DFT results

Formula	Case	Functional	Remark	Result
near-interface Si dangling bond (back bonds: 2 N, 1 O) in Si$_4$O$_5$N$_2$ on Si(001)	4.1 Å into the amorphous Si4O5N2 from interface 1, total charge 0, reaction: Si-H + HF → Si-F + H2	r2SCAN + transition-state theory with a kT/h prefactor	one path at one site in one model; an end point may not be fully relaxed; more than one step, with one saddle converged; not checked against measurements	log₁₀ of the forward reaction rate (s⁻¹) including zero-point energy at 125 °C 1.2; log₁₀ of the forward reaction rate (s⁻¹) including zero-point energy at 400 °C 6.2
dangling bond of N3≡Ga• type near the Si$_3$N$_4$ interface with both polar faces of GaN	0.6 Å into the GaN from interface 1, the Ga face, (0001), of GaN against Si3N4, total charge 0, reaction: Ga-H + H′2 → Ga-H′ + HH′	r2SCAN + transition-state theory with a kT/h prefactor	one path at one site in one model; not checked against measurements	log₁₀ of the forward reaction rate (s⁻¹) including zero-point energy at 125 °C -1.1; log₁₀ of the forward reaction rate (s⁻¹) including zero-point energy at 400 °C 4.9; log10(k$_{reverse}$ [s⁻¹]) at 125 °C, incl. ZPE -1.1; log10(k$_{reverse}$ [s⁻¹]) at 400 °C, incl. ZPE 4.9
near-interface Si dangling bond with three O neighbours in SiO$_2$/Si(001) (model 2)	2.6 Å into the amorphous SiO2 from interface 1, total charge 0, reaction: Si• + H2O → Si-OH + H	LC-ωPBE + transition-state theory with a kT/h prefactor	one path at one site in one model; not checked against measurements	log₁₀ of the forward reaction rate (s⁻¹) including zero-point energy at 125 °C 2.4; log₁₀ of the forward reaction rate (s⁻¹) including zero-point energy at 400 °C 6.9; log10(k$_{reverse}$ [s⁻¹]) at 125 °C, incl. ZPE -6.7; log10(k$_{reverse}$ [s⁻¹]) at 400 °C, incl. ZPE 1.6
O DB with three Hf back bonds near the amorphous HfO$_2$/monolayer MoS$_2$ interface	1.8 Å into the amorphous HfO2 from interface 1, total charge 0, reaction: O-H + H′2 → O-H′ + HH′	r2SCAN+rVV10 + transition-state theory with a kT/h prefactor	one path at one site in one model; not checked against measurements	log₁₀ of the forward reaction rate (s⁻¹) including zero-point energy at 125 °C 0.6; log₁₀ of the forward reaction rate (s⁻¹) including zero-point energy at 400 °C 5.9; log10(k$_{reverse}$ [s⁻¹]) at 125 °C, incl. ZPE 1.6; log10(k$_{reverse}$ [s⁻¹]) at 400 °C, incl. ZPE 6.4
O-vacancy defect near the interface of an amorphous Al$_2$O$_3$ film on amorphous SiO$_2$	0.6 Å into the amorphous Al2O3 from interface 1, total charge +1, reaction: H in the O vacancy → the vacancy + H on a nearby anion	HISS + transition-state theory with a kT/h prefactor	one path at one site in one model; not checked against measurements	log₁₀ of the forward reaction rate (s⁻¹) including zero-point energy at 125 °C -14.2; log₁₀ of the forward reaction rate (s⁻¹) including zero-point energy at 400 °C -2.9; log10(k$_{reverse}$ [s⁻¹]) at 125 °C, incl. ZPE 8.7; log10(k$_{reverse}$ [s⁻¹]) at 400 °C, incl. ZPE 10.7
C DB (C3≡C•, central C on a top-layer Si site) near the SiO$_2$/4H-SiC interface (polar faces, model 4)	0.9 Å into the 4H-SiC from interface 1, the Si face, (0001), of 4H-SiC against SiO2, total charge 0, reaction: C• + H2S → C-SH + H	r2SCAN + transition-state theory with a kT/h prefactor	one path at one site in one model; the released atom ends up bonded, not free; not checked against measurements	log₁₀ of the forward reaction rate (s⁻¹) including zero-point energy at 125 °C 2.3; log₁₀ of the forward reaction rate (s⁻¹) including zero-point energy at 400 °C 6.9; log10(k$_{reverse}$ [s⁻¹]) at 125 °C, incl. ZPE -13.9; log10(k$_{reverse}$ [s⁻¹]) at 400 °C, incl. ZPE -2.7
Si dangling bond (three Si back bonds) near the interface of HfO$_2$/SiO$_2$/Si(001)	0.6 Å into the Si from interface 4, the lower (001) face of Si against SiO2, total charge 0, reaction: Si• + NH3 → Si-NH2 + H	r2SCAN+rVV10 + transition-state theory with a kT/h prefactor	one path at one site in one model; the released atom ends up bonded, not free; the bonds that change differ from those named; not checked against measurements	log₁₀ of the forward reaction rate (s⁻¹) including zero-point energy at 125 °C -0.9; log₁₀ of the forward reaction rate (s⁻¹) including zero-point energy at 400 °C 5.0
SiO$_2$ on pseudomorphic Si$_{0.75}$Ge$_{0.25}$(001) with the in-plane lattice constant of Si	Si dangling bond (backed by two Si and one Ge, a model of the Pb1 centre) near the interface, 1.0 Å into the Si0.75Ge0.25 from interface 1, total charge 0, reaction: Si• + H2O → Si-OH + H	HISS + transition-state theory with a kT/h prefactor	one path at one site in one model; the released atom ends up bonded, not free; not checked against measurements	log₁₀ of the forward reaction rate (s⁻¹) including zero-point energy at 125 °C -11.6; log₁₀ of the forward reaction rate (s⁻¹) including zero-point energy at 400 °C -1.4; log10(k$_{reverse}$ [s⁻¹]) at 125 °C, incl. ZPE -12.6; log10(k$_{reverse}$ [s⁻¹]) at 400 °C, incl. ZPE -1.9
V_O defect in the interface region of a-SiO$_2$ on a-InGaZnO$_4$, interface model 2	5.4 Å into the amorphous SiO2 from interface 1, total charge 0, reaction: Si-Si + HCl → Si-Cl + H-Si	HSE06 + transition-state theory with a kT/h prefactor	one path at one site in one model; may include a change elsewhere in the stack; not checked against measurements	log₁₀ of the forward reaction rate (s⁻¹) including zero-point energy at 125 °C -8.8; log₁₀ of the forward reaction rate (s⁻¹) including zero-point energy at 400 °C 0.3; log10(k$_{reverse}$ [s⁻¹]) at 125 °C, incl. ZPE -4.8; log10(k$_{reverse}$ [s⁻¹]) at 400 °C, incl. ZPE 2.7
a regular O atom near the interface of amorphous Al2O3 on amorphous InGaZnO4	5.1 Å into the amorphous Al2O3 from interface 1, total charge +1, reaction: O-H → H on another O, sought towards the channel's middle	HISS + transition-state theory with a kT/h prefactor	one path at one site in one model; not checked against measurements	log₁₀ of the forward reaction rate (s⁻¹) including zero-point energy at 125 °C 5.8; log₁₀ of the forward reaction rate (s⁻¹) including zero-point energy at 400 °C 8.9; log10(k$_{reverse}$ [s⁻¹]) at 125 °C, incl. ZPE 2.9; log10(k$_{reverse}$ [s⁻¹]) at 400 °C, incl. ZPE 7.2
a Ge dangling bond (backed by two Ge and one O) near the interface of Al2O3 on Ge(001)	0.9 Å into the Ge from interface 1, the upper (001) face of Ge against Al2O3, total charge 0, reaction: Ge• + H2 → Ge-H + H	RPBE + transition-state theory with a kT/h prefactor	one path at one site in one model; the released atom ends up bonded, not free; not checked against measurements	log₁₀ of the forward reaction rate (s⁻¹) including zero-point energy at 125 °C 5.9; log₁₀ of the forward reaction rate (s⁻¹) including zero-point energy at 400 °C 9.0
an O vacancy near the interface of GeO2 on Ge(001)	0.6 Å into the amorphous GeO2 from interface 1, total charge 0, reaction: Ge-Ge + H2O → Ge-OH + H-Ge	r2SCAN+rVV10 + transition-state theory with a kT/h prefactor	one path at one site in one model; an end point may not be fully relaxed; may include a change elsewhere in the stack; the path dips below its start; not checked against measurements	log₁₀ of the forward reaction rate (s⁻¹) including zero-point energy at 125 °C 6.5; log₁₀ of the forward reaction rate (s⁻¹) including zero-point energy at 400 °C 9.4
a regular O atom near the interface of Al2O3 on cation-terminated In0.5Ga0.5As(001)	0.6 Å into the amorphous Al2O3 from interface 2, the lower cation-terminated (001) face of In0.5Ga0.5As against Al2O3, total charge +1, reaction: H in a bond of the channel → H on the interface's O	r2SCAN + transition-state theory with a kT/h prefactor	one path at one site in one model; the bonds that change differ from those named; not checked against measurements	log₁₀ of the forward reaction rate (s⁻¹) including zero-point energy at 125 °C 6.3; log₁₀ of the forward reaction rate (s⁻¹) including zero-point energy at 400 °C 9.2; log10(k$_{reverse}$ [s⁻¹]) at 125 °C, incl. ZPE 0.7; log10(k$_{reverse}$ [s⁻¹]) at 400 °C, incl. ZPE 5.9
normal Hf-O bond near the interface of a-HfO$_2$ on a-In$_2$O$_3$	2.0 Å into the amorphous HfO2 from interface 1, total charge 0, reaction: among the atoms of Hf-O + HF, a step that breaks O-H and forms O-H	HISS + transition-state theory with a kT/h prefactor	one path at one site in one model; a more direct path may be much lower; an end point may not be fully relaxed; more than one step, with one saddle converged; not checked against measurements	log₁₀ of the forward reaction rate (s⁻¹) including zero-point energy at 125 °C 4.9; log₁₀ of the forward reaction rate (s⁻¹) including zero-point energy at 400 °C 8.4
near-interface Si dangling bond (back bonds: 2 N, 1 O) in Si$_2$N$_2$O on Si(001)	3.4 Å into the amorphous Si2N2O from interface 2, total charge 0, reaction: Si-F + H2O → Si-OH + HF	HSE06 + transition-state theory with a kT/h prefactor	one path at one site in one model; not checked against measurements	log₁₀ of the forward reaction rate (s⁻¹) including zero-point energy at 125 °C -5.2; log₁₀ of the forward reaction rate (s⁻¹) including zero-point energy at 400 °C 2.4
normal Ga-O bond near the interface of a-Al$_2$O$_3$ on a-In$_3$GaZn$_2$O$_8$	0.4 Å into the amorphous Al2O3 from interface 1, total charge 0, reaction: Ga-O + H2 → Ga-H + H-O	HISS + transition-state theory with a kT/h prefactor	one path at one site in one model; not checked against measurements	log₁₀ of the forward reaction rate (s⁻¹) including zero-point energy at 125 °C -4.9; log₁₀ of the forward reaction rate (s⁻¹) including zero-point energy at 400 °C 2.6; log10(k$_{reverse}$ [s⁻¹]) at 125 °C, incl. ZPE 10.0; log10(k$_{reverse}$ [s⁻¹]) at 400 °C, incl. ZPE 11.4
O-vacancy defect near the interface of an amorphous HfO$_2$ film on amorphous InGa$_3$Zn$_2$O$_8$	2.5 Å into the amorphous InGa3Zn2O8 from interface 1, total charge +2, reaction: H in the O vacancy + H on a nearby anion → the vacancy + H2	HSE06 + transition-state theory with a kT/h prefactor	one path at one site in one model; not checked against measurements	log₁₀ of the forward reaction rate (s⁻¹) including zero-point energy at 125 °C 6.7; log₁₀ of the forward reaction rate (s⁻¹) including zero-point energy at 400 °C 9.5
O-vacancy defect near the interface of an amorphous HfO$_2$ film on amorphous Al$_2$O$_3$	0.1 Å into the amorphous Al2O3 from interface 1, total charge 0, reaction: the O vacancy + H2 → 2 H on its cations	HSE06 + transition-state theory with a kT/h prefactor	one path at one site in one model; more than one step, with one saddle converged; a lower spin state wasn't relaxed; not checked against measurements	log₁₀ of the forward reaction rate (s⁻¹) including zero-point energy at 125 °C 0.6; log₁₀ of the forward reaction rate (s⁻¹) including zero-point energy at 400 °C 5.8; log10(k$_{reverse}$ [s⁻¹]) at 125 °C, incl. ZPE -14.4; log10(k$_{reverse}$ [s⁻¹]) at 400 °C, incl. ZPE -3.0
O vacancy near the o-Hf$_{0.5}$Zr$_{0.5}$O$_2$(100)/a-SiO$_2$ interface	1.8 Å into the amorphous SiO2 from interface 1, total charge 0, reaction: Si-Si + H2 → Si-H + H-Si	HISS + transition-state theory with a kT/h prefactor	one path at one site in one model; may include a change elsewhere in the stack; not checked against measurements	log₁₀ of the forward reaction rate (s⁻¹) including zero-point energy at 125 °C -18.9; log₁₀ of the forward reaction rate (s⁻¹) including zero-point energy at 400 °C -5.7
regular O atom near the interface of amorphous Al2O3 on ZnO(11-20)	2.3 Å into the amorphous Al2O3 from interface 2, total charge +1, reaction: O-H → H on another O, sought towards the channel's middle	HISS + transition-state theory with a kT/h prefactor	one path at one site in one model; an end point may not be fully relaxed; not checked against measurements	log₁₀ of the forward reaction rate (s⁻¹) including zero-point energy at 125 °C 7.2; log₁₀ of the forward reaction rate (s⁻¹) including zero-point energy at 400 °C 9.7; log10(k$_{reverse}$ [s⁻¹]) at 125 °C, incl. ZPE 6.1; log10(k$_{reverse}$ [s⁻¹]) at 400 °C, incl. ZPE 9.1
O vacancy near the SiO$_2$/Si$_{0.5}$Ge$_{0.5}$(001) interface, Si$_{0.5}$Ge$_{0.5}$ coherently strained to Si	0.9 Å into the Si0.5Ge0.5 from interface 1, total charge 0, reaction: Si-Si + H2 → Si-H + H-Si	RPBE + transition-state theory with a kT/h prefactor	one path at one site in one model; the reactants have a lower arrangement; not checked against measurements	log₁₀ of the forward reaction rate (s⁻¹) including zero-point energy at 125 °C -5.2; log₁₀ of the forward reaction rate (s⁻¹) including zero-point energy at 400 °C 2.4
O dangling bond (backed by one Hf) near the interface of amorphous HfO$_2$ on monolayer WSe$_2$	1.2 Å into the amorphous HfO2 from interface 1, total charge 0, reaction: O-H + H′2 → O-H′ + HH′	HISS + transition-state theory with a kT/h prefactor	one path at one site in one model; more than one step, with one saddle converged; not checked against measurements	log₁₀ of the forward reaction rate (s⁻¹) including zero-point energy at 125 °C 1.7; log₁₀ of the forward reaction rate (s⁻¹) including zero-point energy at 400 °C 6.5; log10(k$_{reverse}$ [s⁻¹]) at 125 °C, incl. ZPE 1.7; log10(k$_{reverse}$ [s⁻¹]) at 400 °C, incl. ZPE 6.5
O vacancy near the interface of amorphous Al$_2$O$_3$ on bixbyite In$_2$O$_3$(001)	0.1 Å into the bixbyite In2O3 from interface 2, total charge +1, reaction: H in the O vacancy → the vacancy + H on a nearby anion	HSE06 + transition-state theory with a kT/h prefactor	one path at one site in one model; may include a change elsewhere in the stack; not checked against measurements	log₁₀ of the forward reaction rate (s⁻¹) including zero-point energy at 125 °C -5.0; log₁₀ of the forward reaction rate (s⁻¹) including zero-point energy at 400 °C 2.6; log10(k$_{reverse}$ [s⁻¹]) at 125 °C, incl. ZPE -9.6; log10(k$_{reverse}$ [s⁻¹]) at 400 °C, incl. ZPE -0.2
Si dangling bond (Ge, O, Si back bonds) near the interface in HfO$_2$/SiO$_2$/Si$_{0.75}$Ge$_{0.25}$(001) strained to match Si	0.6 Å into the Si0.75Ge0.25 from interface 1, the upper (001) face of Si0.75Ge0.25 against SiO2, total charge 0, reaction: among the atoms of Si-Cl + H2O, a step that breaks Si-Cl and O-H and forms Si-O, Hf-Cl and O-H	r2SCAN+rVV10 + transition-state theory with a kT/h prefactor	one path at one site in one model; a more direct path may be much lower; not checked against measurements	log₁₀ of the forward reaction rate (s⁻¹) including zero-point energy at 125 °C -10.8; log₁₀ of the forward reaction rate (s⁻¹) including zero-point energy at 400 °C -0.9; log10(k$_{reverse}$ [s⁻¹]) at 125 °C, incl. ZPE -36.4; log10(k$_{reverse}$ [s⁻¹]) at 400 °C, incl. ZPE -16.0
dangling bond of N3≡Ga• type near the GaN(0001)/HfO$_2$ interface	0.7 Å into the GaN from interface 1, the Ga face, (0001), of GaN against HfO2, total charge +1, reaction: Ga-H + H on an anion → bare Ga + H2	HSE06 + transition-state theory with a kT/h prefactor	one path at one site in one model; not checked against measurements	log₁₀ of the forward reaction rate (s⁻¹) including zero-point energy at 125 °C 4.5; log₁₀ of the forward reaction rate (s⁻¹) including zero-point energy at 400 °C 8.1; log10(k$_{reverse}$ [s⁻¹]) at 125 °C, incl. ZPE 8.3; log10(k$_{reverse}$ [s⁻¹]) at 400 °C, incl. ZPE 10.4
O-vacancy defect near the interface of an amorphous HfO$_2$ film on amorphous In$_3$GaZn$_2$O$_8$	2.0 Å into the amorphous In3GaZn2O8 from interface 2, total charge +1, reaction: H in the O vacancy → the vacancy + H on a nearby anion	HSE06 + transition-state theory with a kT/h prefactor	one path at one site in one model; may include a change elsewhere in the stack; not checked against measurements	log₁₀ of the forward reaction rate (s⁻¹) including zero-point energy at 125 °C -4.4; log₁₀ of the forward reaction rate (s⁻¹) including zero-point energy at 400 °C 2.9; log10(k$_{reverse}$ [s⁻¹]) at 125 °C, incl. ZPE 0.7; log10(k$_{reverse}$ [s⁻¹]) at 400 °C, incl. ZPE 5.9
a Si dangling bond (backed by three C) near the interface of Al2O3 on 4H-SiC(0001)	0.8 Å into the 4H-SiC from interface 1, the Si face, (0001), of 4H-SiC against Al2O3, total charge +1, reaction: Si-H + H on an anion → bare Si + H2	HSE06 + transition-state theory with a kT/h prefactor	one path at one site in one model; this method missed its lab check	log₁₀ of the forward reaction rate (s⁻¹) including zero-point energy at 125 °C -6.3; log₁₀ of the forward reaction rate (s⁻¹) including zero-point energy at 400 °C 1.8
an O vacancy near the interface of amorphous Al2O3 on amorphous InGaZn4O7	2.6 Å into the amorphous InGaZn4O7 from interface 2, total charge 0, reaction: the O vacancy + H2 → 2 H on its cations	HSE06 + transition-state theory with a kT/h prefactor	one path at one site in one model; the start differs between HSE06 and r2SCAN; not checked against measurements	log₁₀ of the forward reaction rate (s⁻¹) including zero-point energy at 125 °C 0.3; log₁₀ of the forward reaction rate (s⁻¹) including zero-point energy at 400 °C 5.7